- dissociation step *Al(CH3)Cl → *AlCl + *CH3 on the (110) facet of W: harmonic transition-state theory on rev-vdW-DF2 (remark: this method missed its lab check on barriers; a bond is so stretched that an adsorbate may be little more than its pieces; the barrier may be far too high, as the path may not begin at the reactant's lowest pose) decadic logarithm of the forward rate coefficient in s⁻¹ at 200 °C 6.0, decadic logarithm of the forward rate coefficient in s⁻¹ at 300 °C 7.1, decadic logarithm of the forward rate coefficient in s⁻¹ at 400 °C 7.8
- TiAlN2 (I41/amd), an ordered alloy: r2SCAN ΔHf -1.56 eV/atom
- H_i in a-In-Sn-Zn-O (In:Sn:Zn = 3:1:2), independent structural model 1 with 145 atoms: r2SCAN + transition-state theory (remark: a learned potential made the glass; the activation energy is too high, to judge by measurements) log10 of the defect diffusion coefficient in cm²/s for charge state +1 at 100 °C -17.6, log10 of the defect diffusion coefficient in cm²/s for charge state +1 at 200 °C -14.5, log10 of the defect diffusion coefficient in cm²/s for charge state +1 at 300 °C -12.4, log10 of the defect diffusion coefficient in cm²/s for charge state +1 at 400 °C -10.9
- Mo((CH3)3CNH2)(NH2) adsorbed on Mo/N-terminated β-Mo2N(001): optB88-vdW//rev-vdW-DF2 (remark: the same calculation in rev-vdW-DF2 missed its lab check) ΔE_form (ref. Mo(s), CH4(g), NH3(g), H2(g)) 1.29 eV
- Si30C10O55H30 model of organosilicate glass (SiCOH) with a methyl-to-silicon ratio of 1:3, one H2 molecule: rev-vdW-DF2 on r2SCAN+rVV10 geometries (remark: not checked against measurements; the glass is a bond-switching model; in some cells the gas only turns or shifts at the saddle, or the top is approximate, as no saddle converged) permeation energy barrier ΔE_perm (top of the easiest pathway through the glass, with the free gas as zero), median value for 5 cells 0.17 eV, migration barrier from the lowest-energy site to the highest saddle point on the most favorable path through the glass, median across 5 simulation cells 0.30 eV
- a-InGaZnO4 (low density, 5.24 g/cc), random O atom, defect-free: LAK with a full core hole on r2SCAN geometries (remark: such values missed their lab check; a learned potential made the glass) site-averaged O K-edge XANES onset energy (32 sites, 0.25 Mb cross-section criterion, 1 eV broadening, energy scale aligned with the measured ZnO peak) 532.02 eV, onset energy E_onset of the O K absorption edge at 0.25 Mb (smallest of 32 site values, 1 eV broadening, calibrated against the measured ZnO peak) 531.27 eV, upper end of the range of oxygen K-edge onsets across 32 sites (defined at 0.25 Mb, 1 eV spectral broadening, energy axis calibrated with the measured ZnO peak) 533.19 eV, SD (1σ) of the O K-edge XANES onset energy over 32 sites 0.53 eV, site-averaged oxygen K-edge X-ray absorption onset for the 3 atoms bound to 2 gallium and 1 zinc (taken at 0.25 Mb after 1 eV broadening and calibration to the experimental peak of ZnO) 532.59 eV, site-averaged oxygen K-edge X-ray absorption onset for the 3 atoms bound to 2 indium and 2 zinc (taken at 0.25 Mb after 1 eV broadening and calibration to the experimental peak of ZnO) 531.61 eV
- one N atom on free-standing pristine monolayer 1H-WS2, at its deepest site: r2SCAN+rVV10 (remark: a lower state that displaces an atom of the sheet isn't counted) distance from the centre plane of the sheet 0.00 Å, atoms-in-molecules (Bader) charge of the nitrogen atom -1.06 e, magnetic moment in the PAW sphere of N 0.51 μB, distance from the guest N to the nearest W atom in the sheet 1.97 Å, maximum displacement of the membrane atoms 0.14 Å, total spin magnetic moment 1 μ_B
- amorphous Al2O3 with 7.2 OH/nm², reaction [C6H5N]H* + MoCp2H2 → [C6H5N]MoH(C5H5)2* + H2 (MoCp2H2 = bis(cyclopentadienyl)dihydridomolybdenum) at a full inhibitor layer of aniline (bound by aniline + OH* → C6H6N* + H2O; 4.5 per nm²), slab cell with a surface area of 1.11 nm²: r2SCAN+rVV10 (remark: not checked against measurements; from a constrained structure, not a true saddle; one patch of a glass that a learned potential made; the slab has a lower form) ETS relative to the separated reactants 5.94 eV, Ea from the adsorbed state 6.45 eV
- α-quartz GeO2, P_O: HSE06 (remark: an unsure finite-size correction; a charge may not be stable; the host's gap may be too narrow; not checked against measurements) transition level (5+/4+) above Ev 1.30 eV, transition level (5+/4+) below Ec 4.56 eV
- Se at the Σ9 (221)[1-10] symmetric tilt grain boundary in fcc Cu, substituting on the most compressed Cu site, one solute atom per 0.77 nm²: r2SCAN (remark: this method missed its lab check) solute segregation energy, referenced to a substitutional site in bulk Cu (negative values favour segregation) 0.11 eV
- surface reaction cyclo[CH2CH2CH2CH2CH](ads) → cyclo[CH2CH2CH2CHCH](ads) + H(ads) on Rh(111): RPBE//rev-vdW-DF2 (remark: the saddle is mainly another motion than the bond's breaking) forward barrier Ea,fwd, referenced to the adsorbed reactant 0.28 eV
- Sr-doped polar orthorhombic Hf0.5Zr0.5O2 (Pca2₁) with Sr on 6.25% of cation sites and charge-compensating vacancies on 3.12% of O sites, zero pressure, single Hf15Zr15Sr2O62 SQS realization, lowest switching path found with all atoms free to move independently, 32 f.u.: r2SCAN+rVV10 (remark: not checked against measurements) polarisation switching barrier 22.6 meV per formula unit